[r2SCAN+rVV10] bare Ru(0001), reaction [C4H7O]* + Ru(tmm)(CO)3 → [C4H7O]Ru(tmm)(CO)2* + CO (Ru(tmm)(CO)3 = tricarbonyl(trimethylenemethane)ruthenium) at a full inhibitor layer of butanal (bound by butanal → C4H7O* + ½ H2; 3.8 per nm²), less one molecule per cell,, 1.57 nm² cell (remark: not checked against measurements; the separated products may be too high): ΔE, separated reactants → separated products = -0.32 eV
[r2SCAN+rVV10//rev-vdW-DF2] the reaction Mo(cyclo[CCHCHCHCH])(CH2CHCH2)(CO)2* → Mo(CH2CHCH2)(CO)2* + cyclo[CCHCHCHCH]* on Mo(110) (remark: this method puts whole depositions too far uphill): reaction energy with each species adsorbed separately = -0.34 eV